Computed values

[PBEsol ΔSCF on r2SCAN+rVV10 geometries] clean W(110) surface, surface W atom (bonded to 10 W, and to C and Co of the adsorbate; level with the adsorbate-free surface's top heavy atom) beside reacted CoCp(CO)2 (split into C6H5CoO (on W) and CO (on W)), coverage 0.88 per nm² (remark: its lab check passed, but had no case like this; other products may be lower): BE(W 4f7/2) relative to the Fermi edge with single-line experimental calibration = 31.31 eV, ΔE_B(W 4f7/2) relative to the substrate line = -0.08 eV